Computed values

InGaAlAs3 in Imm2, (010) surface, 6.2 Å film by DFT (PBEsol) → CBM depth below vacuum 4.77 eV
orthorhombic Ga1 In2 P3 (100) surface in Imm2, thickness t = 8.1 Å by HSE06@PBE → CBM depth below vacuum 3.69 eV
zinc sulfide, (10-10) film, ~13 Å thick by PBE+D3(BJ) → CBM depth below vacuum 3.85 eV
orthorhombic Ge1 Te4 Zr1 (110) surface in Cmc2₁, thickness t = 11.5 Å by DFT (r2SCAN) → CBM depth below vacuum 4.34 eV